Q: What does revPBE give for Sr2N in R-3m (remark: doubtful: it includes the strain energy of another functional's geometry)?
A: The heat of formation is -0.41 eV atom⁻¹.

Task: estimate the r2SCAN+rVV10 result for GaScSe2Te in R3m (remark: doubtful: it includes the strain energy of another functional's geometry).
Answer: heat of formation -1.07 eV atom⁻¹